amorphous InGaZnO4 (cooled at 3 K/ps), O atom (neighbours Zn at 1.92 Å (which has 4 O), In at 2.06 Å (6 O), In at 2.16 Å (6 O); 2.36 Å from the defect) at interstitial H (charge 0; as H on metal; nearest metals Zn at 1.7 Å, Ga at 2.1 Å, Ga at 2.6 Å, In at 2.9 Å and In at 3.3 Å) / HSE06 on r2SCAN geometries (remark: a learned potential made the glass; the structure isn't a minimum in HSE06; this form is never the stable one in HSE06) / oxygen-17 isotropic hyperfine coupling (HFC) -43.0 MHz / smallest-magnitude principal value of the ¹⁷O hyperfine tensor -17.0 MHz / ¹⁷O hyperfine principal value (intermediate in magnitude) -18.0 MHz / principal ¹⁷O HFCC (largest in magnitude) -93.0 MHz